{"formula": "Al3Zn9Mo2", "sg": "P-3m1", "xc": "HSE", "density of states within about 0.4 eV of the Fermi level [states/eV per atom]": 0.230}
{"formula": "V4GeSiN2", "sg": "P-6m2", "case": "neutral Vac_V (site 2 of 2), 32-atom supercell", "xc": "HISS", "remark": "doubtful: the cells may be in different spin or electronic states, so their differences needn't come from the stated change", "density of states within about 0.4 eV of the Fermi level [states/eV per atom]": 0.446}
{"formula": "Cu4CaAs2", "sg": "R-3m", "xc": "GAM", "density of states within about 0.4 eV of the Fermi level [states/eV per atom]": 0.221}
{"formula": "CoTa2", "sg": "I4/mcm", "case": "Bi_Ta, substitution level 1/16", "xc": "OFR2", "density of states within about 0.4 eV of the Fermi level [states/eV per atom]": 0.944}
{"formula": "Cu4AuSi", "sg": "C2/m", "case": "neutral Cu_Au, 24-atom supercell", "xc": "DFT-LDA", "remark": "doubtful", "density of states within about 0.4 eV of the Fermi level [states/eV per atom]": 0.348}
{"formula": "Ga3Rh2Ru", "sg": "P-3m1", "case": "neutral V_Ga (next to 7 Rh and 1 Ru), 36-atom supercell", "xc": "HSE", "remark": "doubtful", "density of states within about 0.4 eV of the Fermi level [states/eV per atom]": 0.246}
{"formula": "Fe2Y3Ge7", "sg": "P2/m", "case": "neutral Fe_i, 24-atom supercell", "xc": "HISS", "density of states within about 0.4 eV of the Fermi level [states/eV per atom]": 0.269, "spin polarisation near the Fermi level [%]": -15.54, "net spin moment of the cell [μB]": 10.18, "largest spin moment on one atom [μB]": 2.449}
{"formula": "Ga3B5N4As4", "sg": "Cm", "case": "neutral As-on-Ga antisite (next to 1 N), 32-atom cell", "xc": "r²SCAN", "remark": "doubtful", "density of states within about 0.4 eV of the Fermi level [states/eV per atom]": 0.081}
{"formula": "ZrPt3TeSe7", "sg": "P3m1", "xc": "r²SCAN+SOC", "density of states within about 0.4 eV of the Fermi level [states/eV per atom]": 0.228}
{"formula": "Co12Mo2WNb", "sg": "Imm2", "xc": "r²SCAN", "density of states within about 0.4 eV of the Fermi level [states/eV per atom]": 0.644, "spin polarisation near the Fermi level [%]": -4.20, "largest spin moment on one atom [μB]": 0.748}
{"formula": "Ga3ZnRh4La2", "sg": "P-4m2", "case": "neutral V_Ga (4-fold site), 30-atom supercell", "xc": "GGA-PBEsol", "density of states within about 0.4 eV of the Fermi level [states/eV per atom]": 0.505}
{"formula": "TaHf4Se10", "sg": "P-3m1", "xc": "optB88-vdW", "density of states within about 0.4 eV of the Fermi level [states/eV per atom]": 0.202}
{"formula": "Al5Mn2", "sg": "R-3m", "case": "vanadium incorporated on the manganese sublattice, substitution level 1/8", "xc": "BLYP", "density of states within about 0.4 eV of the Fermi level [states/eV per atom]": 0.558, "spin polarisation near the Fermi level [%]": -8.47, "largest spin moment on one atom [μB]": 0.395}
{"formula": "Ni3RuV4Zr4", "sg": "Amm2", "case": "neutral H_i, 36-atom supercell", "xc": "HSE", "density of states within about 0.4 eV of the Fermi level [states/eV per atom]": 0.739}
{"formula": "BiRu2Ba3O9", "sg": "P-3m1", "case": "B_O (next to 1 Ru), substitution level 1/18", "xc": "GGA-PBEsol", "density of states within about 0.4 eV of the Fermi level [states/eV per atom]": 0.574}
{"formula": "RhZnLaGe2", "sg": "I-4m2", "case": "neutral V_Rh, 25-atom supercell", "xc": "HSE", "density of states within about 0.4 eV of the Fermi level [states/eV per atom]": 0.306}
{"formula": "Sn5BiSb4", "sg": "Fmmm", "case": "In substituting for Sn (next to 1 Bi and 5 Sb), 1 in 15", "xc": "DFT-LDA", "density of states within about 0.4 eV of the Fermi level [states/eV per atom]": 0.524}
{"formula": "Ca3Pt8In", "sg": "R3m", "case": "Zn substituting for In, 1 in 4", "xc": "r²SCAN", "density of states within about 0.4 eV of the Fermi level [states/eV per atom]": 0.441}
{"formula": "Cu2CoLa8", "sg": "C2/m", "case": "Ni_Cu, substitution level 1/6", "xc": "HSE12", "density of states within about 0.4 eV of the Fermi level [states/eV per atom]": 0.788}
{"formula": "AuPd14Mn", "sg": "P4/mmm", "case": "Ni_Pd (site 3 of 5), substitution level 1/28", "xc": "GGA-PBEsol", "density of states within about 0.4 eV of the Fermi level [states/eV per atom]": 1.421, "spin polarisation near the Fermi level [%]": -2.53, "net spin moment of the cell [μB]": 12.74, "largest spin moment on one atom [μB]": 3.975}
{"formula": "Pt12W", "sg": "Im-3", "case": "neutral H_i, 26-atom supercell", "xc": "WC", "density of states within about 0.4 eV of the Fermi level [states/eV per atom]": 1.042}
{"formula": "Ag5Pt7", "sg": "P2/m", "case": "Zn_Ag (next to 5 Ag and 7 Pt), substitution level 1/10", "xc": "HSE", "density of states within about 0.4 eV of the Fermi level [states/eV per atom]": 0.552}
{"formula": "HfTiSe3Te", "sg": "P21/m", "case": "Bi substituting for Ti, 1 in 4", "xc": "r²SCAN+D3(BJ)", "remark": "doubtful: the average over energy may be far from the value at the Fermi level itself, and can even change the other way", "density of states within about 0.4 eV of the Fermi level [states/eV per atom]": 0.275}
{"formula": "Al3MnY3SiGe", "sg": "P-6", "xc": "r²SCAN", "density of states within about 0.4 eV of the Fermi level [states/eV per atom]": 0.449, "spin polarisation near the Fermi level [%]": -19.55, "largest spin moment on one atom [μB]": 3.092}